{"compound": "ScRhPt2", "space_group": "P4/mmm", "system": "neutral Pt-on-Sc antisite, 32-atom cell", "method": "PBEsol", "near-Fermi-level density of states (DOS, window half-width ≈ 0.4 eV) [states/eV per atom]": 0.828}
{"compound": "Ta3Nb5As3P5", "space_group": "Cm", "system": "neutral Nb vacancy (next to 4 As and 2 P), 32-atom cell", "method": "HSE06", "near-Fermi-level density of states (DOS, window half-width ≈ 0.4 eV) [states/eV per atom]": 0.305}